Formula; Symmetry; Case; Theory; Result
CaAg2; Imma; Ca-site Y, sublattice concentration 1/8; HSE06 hybrid DFT; DOS near E_F (about ±0.4 eV) 0.394 states/eV per atom
Ti3InN; C2/m; (1 0 0) face, slab thickness = 17.7 Å; WC; workfunction 3.64 eV